Calculated properties

formula, symmetry, system, method, calculated band gap [eV]
PbZn3SSe3, Pmm2, +1.5% uniaxial strain along [010], DFT (PBEsol), 0.61
Mg2Cd5Te7, R3m, -, HSE06 hybrid DFT, 1.86